Simulation summary

r2SCAN+rVV10 run on C12H17N3O2S (space group Pc, No. 7) finished: nearest neighbours (C–S) = 1.69 Å
r2SCAN+rVV10 run on C9H14Cl2OTi (space group P2_1, No. 4) finished: distance to the next valence band = 0.00 eV